Calculations on tetragonal LiFeO2 (space group I-42d) with PBE+U yield a mass per unit volume of 3.47 g/cm³. Experimentally, LiFeO2 (cubic, Fm-3m) has a density of 4.368 g/cm³ (single crystal). With r²SCAN+rVV10, we obtain for monoclinic Cu2PdCl4 (space group C2/m) an E_f of -0.65 eV per atom. With r2SCAN, we obtain for HfPt5As (space group P4/mmm) a mass per unit volume of 17.62 g/cm³, an energy relative to competing phases of 30 meV/atom, a cohesive energy per atom of 6.15 eV per atom and an electronic density of states at the Fermi level N(EF) of 0.37 per eV per atom. With r2SCAN, we obtain for orthorhombic Ti2O3F (space group Amm2) a site magnetic moment (max.) of 0.49 μ_B, a saturation magnetization of 0.18 T, a magnitude of the spin polarization at the Fermi level of 100 % and an energy by which FM order is favored over the best competing order of 16.5 meV per magnetic atom. With r2SCAN, we obtain for rhombohedral Ca5Ru9Si4 (space group R-3m) (spin-restricted) an average volume per atom of 16.9 Å^3/atom. Calculations on TlAg3Te2 (space group Pmmn) with PBE yield an E_f of -0.14 eV per atom. Calculations on Co2NbMoO8 (space group P1) with r2SCAN yield an E_f of -1.99 eV per atom. Calculations on monoclinic Li2MnCrO4 (space group C2/c) with r²SCAN+U yield an E_f of -2.28 eV per atom.